An O vacancy (charge +1; the missing O was bonded to 1 In, 1 Ga and 1 Zn; nearest metals In at 2.3 Å, Zn at 2.3 Å, Ga at 2.6 Å, Zn at 3.2 Å and Ga at 3.6 Å) in amorphous InGaZnO_x (In/Ga/Zn molar ratio 1/3/2) was studied in HSE06 on r²SCAN geometries (remark: not checked against measurements; a learned potential made the glass; it may ionize in a larger cell; this form is never the stable one in HSE06), where its standard deviation of the whole ESR pattern from In, Ga and H hyperfine splittings equals 264.7 mT, its standard deviation of the whole ESR pattern from In, Ga and H hyperfine splittings (without the nucleus that adds most) equals 16.4 mT and its participation ratio of the spin (as a share of a cell of about 170 atoms) equals 0.044.
Within r²SCAN, interstitial H (charge 0; as H on metal; nearest metals Zn at 1.7 Å, In at 2.2 Å, Zn at 2.3 Å, Zn at 2.7 Å and In at 3.2 Å) in amorphous indium zinc oxide with an atomic In:Zn ratio of 1:2 (remark: not checked against measurements; a learned potential made the glass; the structure isn't a minimum in HSE06; this form is never the stable one in HSE06) is found to have a standard deviation of the whole ESR pattern from In, Ga and H hyperfine splittings of 21.7 mT, a standard deviation of the whole ESR pattern from In, Ga and H hyperfine splittings (without the nucleus that adds most) of 15.1 mT and a participation ratio of the spin (as a share of a cell of about 160 atoms) of 0.059.
Within HSE06 on r²SCAN geometries, an O vacancy holding one H (charge 0; as H on metal; the missing O was bonded to 1 In, 1 Ga and 1 Zn; nearest metals Zn at 1.8 Å, In at 2.4 Å, Ga at 2.8 Å, In at 3.2 Å and Zn at 3.4 Å) in reduced-density amorphous InGaZnO4 (ρ = 5.53 g cm⁻³) (remark: not checked against measurements; a learned potential made the glass; it may ionize in a larger cell; this form is never the stable one in HSE06) is found to have a standard deviation of the whole ESR pattern from In, Ga and H hyperfine splittings of 626.9 mT, a standard deviation of the whole ESR pattern from In, Ga and H hyperfine splittings (without the nucleus that adds most) of 13.8 mT and a participation ratio of the spin (as a share of a cell of about 170 atoms) of 0.021.
Interstitial H (charge 0; as H on metal; nearest metals Zn at 1.8 Å, Ga at 2.6 Å, Zn at 2.8 Å, In at 2.8 Å and In at 3.1 Å) in amorphous InGaZnO_x (In/Ga/Zn molar ratio 4/2/3) was studied in r²SCAN (remark: not checked against measurements; a learned potential made the glass; the structure isn't a minimum in HSE06; this form is never the stable one in HSE06), where its standard deviation of the whole ESR pattern from In, Ga and H hyperfine splittings equals 20.0 mT, its standard deviation of the whole ESR pattern from In, Ga and H hyperfine splittings (without the nucleus that adds most) equals 9.3 mT and its participation ratio of the spin (as a share of a cell of about 170 atoms) equals 0.031.
Within LAK on r²SCAN geometries, an O vacancy (charge +1; the missing O was bonded to 1 In, 1 Ga and 2 Zn; nearest metals Ga at 2.0 Å, Zn at 2.1 Å, Zn at 2.3 Å, In at 2.6 Å and Ga at 3.3 Å) in amorphous In-Ga-Zn oxide (In:Ga:Zn = 3:1:2) (remark: not checked against measurements; a learned potential made the glass; this form is never the stable one in HSE06) is found to have a standard deviation of the whole ESR pattern from In, Ga and H hyperfine splittings of 22.7 mT, a standard deviation of the whole ESR pattern from In, Ga and H hyperfine splittings (without the nucleus that adds most) of 7.7 mT and a participation ratio of the spin (as a share of a cell of about 170 atoms) of 0.073.
An O vacancy (charge +1; the missing O was bonded to 3 In and 2 Zn; nearest metals In at 2.4 Å, Zn at 2.4 Å, In at 2.5 Å, Zn at 2.5 Å and In at 2.6 Å) in amorphous InGaZnO_x (In/Ga/Zn molar ratio 4/1/1) was studied in LAK on r²SCAN geometries (remark: not checked against measurements; a learned potential made the glass; it may ionize in a larger cell; this form is never the stable one in HSE06), where its standard deviation of the whole ESR pattern from In, Ga and H hyperfine splittings equals 403.2 mT, its standard deviation of the whole ESR pattern from In, Ga and H hyperfine splittings (without the nucleus that adds most) equals 24.2 mT and its participation ratio of the spin (as a share of a cell of about 170 atoms) equals 0.045.
An O vacancy (charge +1; the missing O was bonded to 1 In and 3 Zn; nearest metals Zn at 2.0 Å, In at 2.0 Å, Zn at 2.3 Å, Zn at 2.4 Å and Zn at 3.6 Å) in amorphous In-Zn oxide (In:Zn = 1:5) was studied in r²SCAN (remark: not checked against measurements; a learned potential made the glass; this form is never the stable one in HSE06), where its standard deviation of the whole ESR pattern from In, Ga and H hyperfine splittings equals 103.3 mT, its standard deviation of the whole ESR pattern from In, Ga and H hyperfine splittings (without the nucleus that adds most) equals 5.0 mT and its participation ratio of the spin (as a share of a cell of about 150 atoms) equals 0.098.
An O vacancy (charge +1; the missing O was bonded to 2 In and 1 Ga; nearest metals Ga at 2.0 Å, In at 2.3 Å, In at 2.7 Å, Zn at 3.6 Å and Ga at 3.8 Å) in amorphous In-Ga-Zn oxide (In:Ga:Zn = 10:1:1) was studied in r²SCAN (remark: not checked against measurements; a learned potential made the glass; this form is never the stable one in HSE06), where its standard deviation of the whole ESR pattern from In, Ga and H hyperfine splittings equals 86.4 mT, its standard deviation of the whole ESR pattern from In, Ga and H hyperfine splittings (without the nucleus that adds most) equals 50.3 mT and its participation ratio of the spin (as a share of a cell of about 180 atoms) equals 0.037.
Within LAK on r²SCAN geometries, interstitial H (charge 0; as H on metal; nearest metals Zn at 1.7 Å, Zn at 1.8 Å, In at 2.9 Å, In at 3.3 Å and In at 3.5 Å) in amorphous InGaZnO_x (In/Ga/Zn molar ratio 2/1/2) (remark: not checked against measurements; a learned potential made the glass; the structure isn't a minimum in HSE06; this form is never the stable one in HSE06) is found to have a standard deviation of the whole ESR pattern from In, Ga and H hyperfine splittings of 16.6 mT, a standard deviation of the whole ESR pattern from In, Ga and H hyperfine splittings (without the nucleus that adds most) of 10.1 mT and a participation ratio of the spin (as a share of a cell of about 160 atoms) of 0.054.
Within r²SCAN, an O vacancy holding one H (charge 0; as H on metal; the missing O was bonded to 2 Ga and 2 Zn; nearest metals Zn at 1.7 Å, Ga at 2.1 Å, Zn at 2.4 Å, Ga at 2.5 Å and Ga at 3.5 Å) in amorphous gallium zinc oxide with an atomic Ga:Zn ratio of 2:1 (remark: not checked against measurements; a learned potential made the glass; this form is never the stable one in HSE06) is found to have a standard deviation of the whole ESR pattern from In, Ga and H hyperfine splittings of 72.7 mT, a standard deviation of the whole ESR pattern from In, Ga and H hyperfine splittings (without the nucleus that adds most) of 34.7 mT and a participation ratio of the spin (as a share of a cell of about 170 atoms) of 0.047.
Within HSE06 on r²SCAN geometries, an O vacancy (charge +1; the missing O was bonded to 1 In and 2 Ga; nearest metals Ga at 1.5 Å, Ga at 1.9 Å, In at 2.4 Å, Ga at 3.5 Å and Ga at 3.5 Å) in amorphous indium gallium oxide with an atomic In:Ga ratio of 1:2 (remark: not checked against measurements; a learned potential made the glass; this form is never the stable one in HSE06) is found to have a standard deviation of the whole ESR pattern from In, Ga and H hyperfine splittings of 60.8 mT, a standard deviation of the whole ESR pattern from In, Ga and H hyperfine splittings (without the nucleus that adds most) of 25.2 mT and a participation ratio of the spin (as a share of a cell of about 180 atoms) of 0.043.
Within r²SCAN, an O vacancy (charge +1; the missing O was bonded to 1 In, 1 Ga and 2 Zn; nearest metals Zn at 1.9 Å, Zn at 1.9 Å, Ga at 2.0 Å, In at 2.4 Å and In at 3.3 Å) in amorphous In-Ga-Zn oxide (In:Ga:Zn = 2:3:1) (remark: not checked against measurements; a learned potential made the glass; the structure isn't a minimum in HSE06; this form is never the stable one in HSE06) is found to have a standard deviation of the whole ESR pattern from In, Ga and H hyperfine splittings of 11.5 mT, a standard deviation of the whole ESR pattern from In, Ga and H hyperfine splittings (without the nucleus that adds most) of 9.5 mT and a participation ratio of the spin (as a share of a cell of about 170 atoms) of 0.052.
Within HSE06 on r²SCAN geometries, an O vacancy (charge +1; the missing O was bonded to 4 In; nearest metals In at 1.9 Å, In at 2.1 Å, In at 2.1 Å, In at 2.5 Å and Zn at 3.2 Å) in amorphous InGaZnO_x (In/Ga/Zn molar ratio 5/1/3) (remark: not checked against measurements; a learned potential made the glass; the structure isn't a minimum in HSE06; it may ionize in a larger cell; this form is never the stable one in HSE06) is found to have a standard deviation of the whole ESR pattern from In, Ga and H hyperfine splittings of 153.0 mT, a standard deviation of the whole ESR pattern from In, Ga and H hyperfine splittings (without the nucleus that adds most) of 112.7 mT and a participation ratio of the spin (as a share of a cell of about 170 atoms) of 0.097.
An O vacancy holding one H (charge 0; as H on metal; the missing O was bonded to 3 Ga; nearest metals Ga at 1.7 Å, Ga at 1.8 Å, Ga at 2.2 Å, Ga at 3.4 Å and Ga at 3.5 Å) in amorphous indium gallium oxide with an atomic In:Ga ratio of 1:5 was studied in r²SCAN (remark: not checked against measurements; a learned potential made the glass; it may ionize in a larger cell; this form is never the stable one in HSE06), where its standard deviation of the whole ESR pattern from In, Ga and H hyperfine splittings equals 349.1 mT, its standard deviation of the whole ESR pattern from In, Ga and H hyperfine splittings (without the nucleus that adds most) equals 38.1 mT and its participation ratio of the spin (as a share of a cell of about 180 atoms) equals 0.048.
Interstitial H (charge 0; as H on metal; nearest metals Zn at 1.7 Å, In at 2.5 Å, Zn at 3.1 Å, In at 3.1 Å and In at 3.3 Å) in amorphous InGaZnO_x (In/Ga/Zn molar ratio 5/1/6) was studied in r²SCAN (remark: not checked against measurements; a learned potential made the glass; the structure isn't a minimum in HSE06; this form is never the stable one in HSE06), where its standard deviation of the whole ESR pattern from In, Ga and H hyperfine splittings equals 19.0 mT, its standard deviation of the whole ESR pattern from In, Ga and H hyperfine splittings (without the nucleus that adds most) equals 12.3 mT and its participation ratio of the spin (as a share of a cell of about 160 atoms) equals 0.032.
An O vacancy holding two H (charge +1; as two H on metals; the missing O was bonded to 3 Ga and 1 Zn; nearest metals Ga at 1.8 Å, Ga at 2.0 Å, Ga at 2.4 Å, Zn at 2.5 Å and Ga at 3.5 Å) in amorphous InGaZnO_x (In/Ga/Zn molar ratio 1/4/1) was studied in HSE06 on r²SCAN geometries (remark: not checked against measurements; a learned potential made the glass; the structure isn't a minimum in HSE06; this form is never the stable one in HSE06), where its standard deviation of the whole ESR pattern from In, Ga and H hyperfine splittings equals 19.9 mT, its standard deviation of the whole ESR pattern from In, Ga and H hyperfine splittings (without the nucleus that adds most) equals 1.6 mT and its participation ratio of the spin (as a share of a cell of about 170 atoms) equals 0.025.
An O vacancy holding one H (charge 0; as H on metal; the missing O was bonded to 1 In, 1 Ga and 2 Zn; nearest metals In at 2.0 Å, In at 2.0 Å, Zn at 2.1 Å, Ga at 2.6 Å and Zn at 3.3 Å) in amorphous InGaZnO_x (In/Ga/Zn molar ratio 1/1/2) was studied in r²SCAN (remark: not checked against measurements; a learned potential made the glass; it may ionize in a larger cell; this form is never the stable one in HSE06), where its standard deviation of the whole ESR pattern from In, Ga and H hyperfine splittings equals 247.5 mT, its standard deviation of the whole ESR pattern from In, Ga and H hyperfine splittings (without the nucleus that adds most) equals 142.5 mT and its participation ratio of the spin (as a share of a cell of about 160 atoms) equals 0.094.
Within HSE06 on r²SCAN geometries, an O vacancy (charge +1; the missing O was bonded to 1 Ga and 2 Zn; nearest metals Ga at 1.7 Å, Zn at 1.9 Å, Zn at 2.3 Å, Ga at 3.0 Å and Ga at 3.5 Å) in amorphous Ga-Zn oxide (Ga:Zn = 1:2) (remark: not checked against measurements; a learned potential made the glass; this form is never the stable one in HSE06) is found to have a standard deviation of the whole ESR pattern from In, Ga and H hyperfine splittings of 84.1 mT, a standard deviation of the whole ESR pattern from In, Ga and H hyperfine splittings (without the nucleus that adds most) of 1.5 mT and a participation ratio of the spin (as a share of a cell of about 160 atoms) of 0.039.
An O vacancy (charge +1; the missing O was bonded to 3 In and 1 Zn; nearest metals In at 2.1 Å, In at 2.3 Å, Zn at 2.6 Å, In at 2.7 Å and Zn at 2.9 Å) in amorphous InGaZnO_x (In/Ga/Zn molar ratio 3/1/1) was studied in HSE06 on r²SCAN geometries (remark: not checked against measurements; a learned potential made the glass; it may ionize in a larger cell; this form is never the stable one in HSE06), where its standard deviation of the whole ESR pattern from In, Ga and H hyperfine splittings equals 207.3 mT, its standard deviation of the whole ESR pattern from In, Ga and H hyperfine splittings (without the nucleus that adds most) equals 127.8 mT and its participation ratio of the spin (as a share of a cell of about 170 atoms) equals 0.115.
An O vacancy holding one H (charge 0; as H on metal; the missing O was bonded to 1 In, 2 Ga and 1 Zn; nearest metals Ga at 1.7 Å, Ga at 1.9 Å, Zn at 1.9 Å, In at 2.6 Å and Ga at 3.2 Å) in amorphous InGaZnO_x (In/Ga/Zn molar ratio 1/3/6) was studied in HSE06 on r²SCAN geometries (remark: not checked against measurements; a learned potential made the glass; this form is never the stable one in HSE06), where its standard deviation of the whole ESR pattern from In, Ga and H hyperfine splittings equals 69.3 mT, its standard deviation of the whole ESR pattern from In, Ga and H hyperfine splittings (without the nucleus that adds most) equals 43.2 mT and its participation ratio of the spin (as a share of a cell of about 150 atoms) equals 0.052.
An O vacancy (charge +1; the missing O was bonded to 3 Ga; nearest metals Ga at 1.7 Å, Ga at 2.7 Å, Ga at 3.2 Å, Zn at 3.3 Å and Zn at 3.4 Å) in amorphous In-Ga-Zn oxide (In:Ga:Zn = 1:2:1) was studied in LAK on r²SCAN geometries (remark: not checked against measurements; a learned potential made the glass; this form is never the stable one in HSE06), where its standard deviation of the whole ESR pattern from In, Ga and H hyperfine splittings equals 156.7 mT, its standard deviation of the whole ESR pattern from In, Ga and H hyperfine splittings (without the nucleus that adds most) equals 8.2 mT and its participation ratio of the spin (as a share of a cell of about 170 atoms) equals 0.021.
Within LAK on r²SCAN geometries, an O vacancy (charge +1; the missing O was bonded to 2 Ga and 1 Zn; nearest metals Ga at 1.5 Å, Zn at 2.3 Å, Ga at 2.4 Å, Ga at 3.0 Å and Zn at 3.5 Å) in amorphous gallium zinc oxide with an atomic Ga:Zn ratio of 5:1 (remark: not checked against measurements; a learned potential made the glass; this form is never the stable one in HSE06) is found to have a standard deviation of the whole ESR pattern from In, Ga and H hyperfine splittings of 116.5 mT, a standard deviation of the whole ESR pattern from In, Ga and H hyperfine splittings (without the nucleus that adds most) of 2.8 mT and a participation ratio of the spin (as a share of a cell of about 170 atoms) of 0.026.
Within HSE06 on r²SCAN geometries, interstitial H (charge 0; as H on metal; nearest metals Zn at 1.7 Å, Zn at 1.8 Å, Zn at 3.0 Å, Zn at 3.1 Å and Zn at 3.3 Å) in amorphous Ga-Zn oxide (Ga:Zn = 1:5) (remark: not checked against measurements; a learned potential made the glass; this form is never the stable one in HSE06) is found to have a standard deviation of the whole ESR pattern from In, Ga and H hyperfine splittings of 11.7 mT, a standard deviation of the whole ESR pattern from In, Ga and H hyperfine splittings (without the nucleus that adds most) of 1.1 mT and a participation ratio of the spin (as a share of a cell of about 150 atoms) of 0.055.
Within r²SCAN, interstitial H (charge 0; as H on metal; nearest metals Zn at 2.0 Å, Zn at 2.1 Å, Ga at 2.8 Å, Zn at 2.9 Å and Ga at 3.0 Å) in amorphous InGaZnO_x (In/Ga/Zn molar ratio 2/2/1) (remark: not checked against measurements; a learned potential made the glass; this form is never the stable one in HSE06) is found to have a standard deviation of the whole ESR pattern from In, Ga and H hyperfine splittings of 21.0 mT, a standard deviation of the whole ESR pattern from In, Ga and H hyperfine splittings (without the nucleus that adds most) of 1.7 mT and a participation ratio of the spin (as a share of a cell of about 170 atoms) of 0.024.